{"compound": "rearranged form of amorphous SiO2 with F", "system": "one impact of a neutral 35 eV Ar atom, incident at 90° to the surface plane, undeflected path 0.56 Å from F and 0.92 Å from Si, respectively 1.4 and 2.3 Å beneath the highest host atom, depth positive below that atom, target temperature 0 K", "method": "r2SCAN molecular dynamics", "remark": "one trajectory, not a mean; a learned potential made the glass", "depth of the projectile at t = 1 fs [Å]": -1.81, "depth of the projectile at t = 6 fs [Å]": -1.16, "depth of the projectile at t = 11 fs [Å]": -0.52, "depth of the projectile at t = 16.5 fs [Å]": 0.12, "depth of the projectile at t = 17.8 fs [Å]": 0.25, "depth of the projectile at t = 24.5 fs [Å]": 0.72}
{"compound": "amorphous InGaZnO4 with 6.9 OH per nm²", "system": "C atom (in C2H6Ga; bonded to 3 H and Ga; one of 2 alike) of reacted GaMe3 (split into C2H6Ga (on O) and CH3 (on Ga)), coverage 0.86 per nm²", "method": "HSE06 ΔSCF on r2SCAN+rVV10 geometries", "remark": "its lab check passed, but had no case like this; one small patch, and a learned potential made the glass; the surface is metastable, as it has a lower form; other products may be lower", "C 1s BE (vs. E_vac of the adsorbate-free surface, one-point calibration to experiment) [eV]": 288.61}
{"compound": "monoclinic HfO2", "space_group": "P2_1/c", "system": "tantalum interstitial (Ta_i), total spin moment of 0 μB in the +5 charge state and 1 μB in the +4 charge state", "method": "DD-r2SCAN", "remark": "the same atoms are lower as another defect; an unsure charge correction; such values missed their lab check", "spectral width of the emission at T = 0 K (e⁻ capture, initial q = +5) [eV]": 0.52}
{"compound": "AlMeCl2 adsorbed on bare Ru(0001)", "system": "coverage 0.99 per nm², reacted: split into AlCH3Cl (on Ru) and Cl (on Ru), 1 Al-Cl bond opened", "method": "rev-vdW-DF2", "remark": "the same calculation in r2SCAN+rVV10 missed its lab check; counts from the monomer, though the vapour can be largely dimers; other products may be lower", "reactive adsorption energy relative to the gas-phase molecule (negative = exothermic) [eV]": -2.56}
{"compound": "diamond cubic Si", "space_group": "Fd-3m", "system": "Sb on Si's site next to interstitial H, net spin 0 μB at charge +2 and 1 μB at charge +1", "method": "hybrid DFT (HSE06)", "remark": "one charge is never the lowest (negative U); the pair isn't bound at some charges; such values missed their lab check", "Franck–Condon shift dFC in charge state +2, from the geometry of charge state +1 [eV]": 0.06, "Huang-Rhys parameter for charge state +2, from the relaxed geometry of charge state +1": 2.5, "accepting-mode phonon energy ħΩ for charge state +2, along the +2/+1 configuration coordinate [meV]": 25, "Franck–Condon shift dFC in charge state +1, from the geometry of charge state +2 [eV]": 0.07, "Huang-Rhys parameter for charge state +1, from the relaxed geometry of charge state +2": 2.3, "accepting-mode phonon energy ħΩ for charge state +1, along the +2/+1 configuration coordinate [meV]": 28}